Si(100)-2×1 saturated with coadsorbed OH and H (one pair per dimer, all OH on one side of the row), reaction O-H* + AlCl3 → O-AlCl2* + HCl (first ligand exchange), 1.18 nm² cell by transition-state theory on HSE06-D3(BJ)//r2SCAN+rVV10 with a ωB97M-V cluster correction (remark: r2SCAN+rVV10 missed its lab check on barriers) => log10 of the rate constant of crossing the barrier in s⁻¹ (from the adsorbed state, 100 °C) -0.1, log10 of the rate constant of crossing the barrier in s⁻¹ (from the adsorbed state, 200 °C) 2.6, log10 of the rate constant of crossing the barrier in s⁻¹ (from the adsorbed state, 300 °C) 4.3, log10 of the rate constant of crossing the barrier in s⁻¹ (from the adsorbed state, 400 °C) 5.6